Computed values

H at an interstitial site in amorphous In-W oxide (In:W = 5:1 at. ratio), site average
functional: HISS
remark: a learned potential made the glass; not checked against measurements
energy of a hydroxyl group with two neighbouring trapped electrons, referenced to the hydride (net charge -1): -0.70 eV